Simulation summary

At the HISS level, LiNbFeSn (F-43m, #216) shows a computed VBM–CBM gap of 1.39 eV.